Calculated properties

pristine Ru(0001), tricarbonyl(2,3-dimethylbutadiene)ruthenium adsorbed on a full inhibitor layer of acetylacetone (enol) (bound by Hacac → C5H7O2* + ½ H2; 2.5 per nm²), in-plane cell area 1.57 nm² by transition-state theory on r²SCAN+rVV10 (remark: not checked against measurements; it binds more strongly between the inhibitors; rates may be too high at low temperature; with estimated vibrations) -> molecular desorption activation energy from the local Arrhenius slope at 250 °C 0.68 eV, log10 of the prefactor of molecular desorption in s⁻¹ at 250 °C 18.4, log10 of the rate coefficient for molecular desorption in s⁻¹ at 150 °C 10.4, log10 of the rate coefficient for molecular desorption in s⁻¹ at 250 °C 11.9, log10 of the rate coefficient for molecular desorption in s⁻¹ at 350 °C 13.0
pristine W(110), MoCl5 adsorbed on a full inhibitor layer of iodoethane (bound by EtI → C2H4* + I* + ½ H2; 2.7 per nm²), less one molecule per cell,, in-plane cell area 1.48 nm² by transition-state theory on optB88-vdW//r²SCAN+rVV10 (remark: not checked against measurements; the inhibitors move aside, over an unknown barrier; the reference layer relaxed to a lower form; with estimated vibrations) -> molecular desorption activation energy from the local Arrhenius slope at 400 °C 5.34 eV, log10 of the rate coefficient for molecular desorption in s⁻¹ at 250 °C -32.8, log10 of the rate coefficient for molecular desorption in s⁻¹ at 400 °C -21.3, log10 of the rate coefficient for molecular desorption in s⁻¹ at 550 °C -14.1
bare TiN(100) slab, MoF6 adsorbed on a full inhibitor layer of bis(dimethylamino)dimethylsilane (bound by SiMe2(NMe2)2 → SiC4H12N* + C2H6N*; 1.1 per nm²), less one molecule per cell,, in-plane cell area 1.78 nm² by transition-state theory on optB88-vdW//r²SCAN+rVV10 (remark: not checked against measurements; with estimated vibrations) -> molecular desorption activation energy from the local Arrhenius slope at 400 °C 4.83 eV, log10 of the rate coefficient for molecular desorption in s⁻¹ at 250 °C -28.8, log10 of the rate coefficient for molecular desorption in s⁻¹ at 400 °C -18.4, log10 of the rate coefficient for molecular desorption in s⁻¹ at 550 °C -11.8
amorphous Si3N4 with surface densities of 4.3 NH2 and 4.3 NH per nm², Si2Cl6 adsorbed, in-plane cell area 1.16 nm² by transition-state theory on HSE06-D3(BJ)//r²SCAN+rVV10 (remark: not checked against measurements; includes a surface proton's move; one patch of a glass that a learned potential made; the slab has a lower form) -> molecular desorption activation energy from the local Arrhenius slope at 250 °C 1.43 eV, log10 of the rate coefficient for molecular desorption in s⁻¹ at 150 °C 2.1, log10 of the rate coefficient for molecular desorption in s⁻¹ at 250 °C 5.4, log10 of the rate coefficient for molecular desorption in s⁻¹ at 350 °C 7.6, log10 of the rate coefficient for molecular desorption in s⁻¹ at 450 °C 9.1
amorphous MoO3 with 4.1 OH per nm² (a model of molybdenum's native oxide), acetylacetone (enol) adsorbed, 1.46 nm² cell by transition-state theory on r²SCAN+rVV10 (remark: not checked against measurements; a structure isn't fully relaxed; one patch of a glass that a learned potential made) -> molecular desorption activation energy from the local Arrhenius slope at 250 °C 0.97 eV, log10 of the prefactor of molecular desorption in s⁻¹ at 250 °C 18.5, log10 of the rate coefficient for molecular desorption in s⁻¹ at 150 °C 6.8, log10 of the rate coefficient for molecular desorption in s⁻¹ at 250 °C 9.1, log10 of the rate coefficient for molecular desorption in s⁻¹ at 350 °C 10.6, log10 of the rate coefficient for molecular desorption in s⁻¹ at 450 °C 11.6
amorphous SiO2 with 4.1 OH per nm², RuO4 adsorbed on a full inhibitor layer of octylphosphonic acid (bound by OctPO3H2 + OH* → PC8H18O3* + H2O; 4.1 per nm²), less one molecule per cell,, 1.45 nm² cell by transition-state theory on HSE06-D3(BJ)//r²SCAN+rVV10 (remark: not checked against measurements; one patch of a glass that a learned potential made; the reference layer relaxed to a lower form; the slab has a lower form; with estimated vibrations) -> molecular desorption activation energy from the local Arrhenius slope at 250 °C 0.46 eV, log10 of the rate coefficient for molecular desorption in s⁻¹ at 150 °C 9.9, log10 of the rate coefficient for molecular desorption in s⁻¹ at 250 °C 10.9, log10 of the rate coefficient for molecular desorption in s⁻¹ at 350 °C 11.6
a-HfO2 with a surface OH coverage of 6.7 per nm², MoCl5 adsorbed on a full inhibitor layer of acetic acid (bound by AcOH + OH* → C2H3O2* + H2O; 6.7 per nm²), less one molecule per cell,, in-plane cell area 1.19 nm² by transition-state theory on optB88-vdW//r²SCAN+rVV10 (remark: not checked against measurements; one patch of a glass that a learned potential made; with estimated vibrations) -> molecular desorption activation energy from the local Arrhenius slope at 400 °C 1.42 eV, log10 of the rate coefficient for molecular desorption in s⁻¹ at 250 °C 5.4, log10 of the rate coefficient for molecular desorption in s⁻¹ at 400 °C 8.4, log10 of the rate coefficient for molecular desorption in s⁻¹ at 550 °C 10.4
pristine Mo(110), trimethylgallium adsorbed on a full inhibitor layer of (dimethylamino)trimethylsilane (bound by SiMe3(NMe2) → SiC5H14N* + ½ H2; 2.0 per nm²), less one molecule per cell,, in-plane cell area 1.54 nm² by transition-state theory on optB88-vdW//r²SCAN+rVV10 (remark: not checked against measurements; with estimated vibrations) -> molecular desorption activation energy from the local Arrhenius slope at 250 °C 1.68 eV, log10 of the rate coefficient for molecular desorption in s⁻¹ at 150 °C -1.6, log10 of the rate coefficient for molecular desorption in s⁻¹ at 250 °C 2.2, log10 of the rate coefficient for molecular desorption in s⁻¹ at 350 °C 4.8
bare WC(0001), ending in W, (dimethylamino)trimethylsilane adsorbed, in-plane cell area 0.88 nm² by transition-state theory on optB88-vdW//r²SCAN+rVV10 (remark: not checked against measurements; a lower, reacted state exists) -> molecular desorption activation energy from the local Arrhenius slope at 250 °C 1.14 eV, log10 of the rate coefficient for molecular desorption in s⁻¹ at 150 °C 5.6, log10 of the rate coefficient for molecular desorption in s⁻¹ at 250 °C 8.2, log10 of the rate coefficient for molecular desorption in s⁻¹ at 350 °C 10.0, log10 of the rate coefficient for molecular desorption in s⁻¹ at 450 °C 11.2
a-Al2O3 with a surface OH coverage of 7.2 per nm², W(CO)6 adsorbed on a full inhibitor layer of (dimethylamino)trimethylsilane (bound by SiMe3(NMe2) + H* → SiC3H9* + C2H7N; 2.7 per nm²), less one molecule per cell,, in-plane cell area 1.11 nm² by transition-state theory on HSE06-D3(BJ)//r²SCAN+rVV10 (remark: not checked against measurements; one patch of a glass that a learned potential made; the slab has a lower form; with estimated vibrations) -> molecular desorption activation energy from the local Arrhenius slope at 250 °C 0.66 eV, log10 of the rate coefficient for molecular desorption in s⁻¹ at 150 °C 8.6, log10 of the rate coefficient for molecular desorption in s⁻¹ at 250 °C 10.2, log10 of the rate coefficient for molecular desorption in s⁻¹ at 350 °C 11.2
pristine Cu(111), (cyclopentadienyl)tris(dimethylamido)hafnium adsorbed on a full inhibitor layer of 2,2,6,6-tetramethyl-3,5-heptanedione (enol) (bound by Hthd → C11H19O2* + ½ H2; 1.3 per nm²), less one molecule per cell,, in-plane cell area 1.48 nm² by transition-state theory on r²SCAN+rVV10 (remark: not checked against measurements; with estimated vibrations) -> molecular desorption activation energy from the local Arrhenius slope at 250 °C 1.32 eV, log10 of the prefactor of molecular desorption in s⁻¹ at 250 °C 19.1, log10 of the rate coefficient for molecular desorption in s⁻¹ at 150 °C 3.4, log10 of the rate coefficient for molecular desorption in s⁻¹ at 250 °C 6.4, log10 of the rate coefficient for molecular desorption in s⁻¹ at 350 °C 8.5
pristine Pt(111), HfCl4 adsorbed on a full inhibitor layer of trimethoxy(propyl)silane (bound by Si(nPr)(OMe)3 → SiC6H15O3* + ½ H2; 1.8 per nm²), in-plane cell area 1.67 nm² by transition-state theory on r²SCAN+rVV10 (remark: not checked against measurements; with estimated vibrations) -> molecular desorption activation energy from the local Arrhenius slope at 250 °C 1.27 eV, log10 of the prefactor of molecular desorption in s⁻¹ at 250 °C 16.2, log10 of the rate coefficient for molecular desorption in s⁻¹ at 150 °C 1.0, log10 of the rate coefficient for molecular desorption in s⁻¹ at 250 °C 3.9, log10 of the rate coefficient for molecular desorption in s⁻¹ at 350 °C 5.9
native oxide of Co metal (wurtzite CoO(0001) model, 5.7 bridging OH groups per nm²), tetrakis(dimethylamido)hafnium adsorbed on a full inhibitor layer of aniline (bound by aniline + OH* → C6H6N* + H2O; 3.6 per nm²), less one molecule per cell,, in-plane cell area 1.40 nm² by transition-state theory on r²SCAN+rVV10 (remark: not checked against measurements; with estimated vibrations) -> molecular desorption activation energy from the local Arrhenius slope at 250 °C 0.90 eV, log10 of the prefactor of molecular desorption in s⁻¹ at 250 °C 19.1, log10 of the rate coefficient for molecular desorption in s⁻¹ at 150 °C 8.3, log10 of the rate coefficient for molecular desorption in s⁻¹ at 250 °C 10.4, log10 of the rate coefficient for molecular desorption in s⁻¹ at 350 °C 11.8
m-ZrO2(-111) hydroxylated with 4.5 bridging OH nm⁻², pyridine adsorbed, in-plane cell area 1.33 nm² by transition-state theory on r²SCAN+rVV10 (remark: not checked against measurements; includes a rearrangement of the surface) -> molecular desorption activation energy from the local Arrhenius slope at 250 °C 1.12 eV, log10 of the prefactor of molecular desorption in s⁻¹ at 250 °C 17.0, log10 of the rate coefficient for molecular desorption in s⁻¹ at 150 °C 3.6, log10 of the rate coefficient for molecular desorption in s⁻¹ at 250 °C 6.2, log10 of the rate coefficient for molecular desorption in s⁻¹ at 350 °C 7.9, log10 of the rate coefficient for molecular desorption in s⁻¹ at 450 °C 9.1
a-TiO2 with a surface OH coverage of 4.1 per nm², dichlorobis(cyclopentadienyl)hafnium adsorbed, in-plane cell area 1.46 nm² by transition-state theory on r²SCAN+rVV10 (remark: not checked against measurements; one patch of a glass that a learned potential made) -> molecular desorption activation energy from the local Arrhenius slope at 250 °C 1.28 eV, log10 of the prefactor of molecular desorption in s⁻¹ at 250 °C 18.9, log10 of the rate coefficient for molecular desorption in s⁻¹ at 150 °C 3.6, log10 of the rate coefficient for molecular desorption in s⁻¹ at 250 °C 6.5, log10 of the rate coefficient for molecular desorption in s⁻¹ at 350 °C 8.5, log10 of the rate coefficient for molecular desorption in s⁻¹ at 450 °C 9.9
Si0.5Ge0.5(100), with OH on each dimer's Si and H on its Ge, on alternate sides of the row, butanethiol adsorbed, in-plane cell area 1.22 nm² by transition-state theory on rev-vdW-DF2//r²SCAN+rVV10 (remark: not checked against measurements; one random arrangement of the alloy) -> molecular desorption activation energy from the local Arrhenius slope at 250 °C 0.53 eV, log10 of the rate coefficient for molecular desorption in s⁻¹ at 150 °C 10.9, log10 of the rate coefficient for molecular desorption in s⁻¹ at 250 °C 12.2, log10 of the rate coefficient for molecular desorption in s⁻¹ at 350 °C 13.0
bare Co(0001), MoO2Cl2 adsorbed, 0.84 nm² cell by transition-state theory on r²SCAN+rVV10 -> molecular desorption activation energy from the local Arrhenius slope at 250 °C 2.67 eV, log10 of the prefactor of molecular desorption in s⁻¹ at 250 °C 17.6, log10 of the rate coefficient for molecular desorption in s⁻¹ at 150 °C -14.2, log10 of the rate coefficient for molecular desorption in s⁻¹ at 250 °C -8.1, log10 of the rate coefficient for molecular desorption in s⁻¹ at 350 °C -4.0, log10 of the rate coefficient for molecular desorption in s⁻¹ at 450 °C -1.1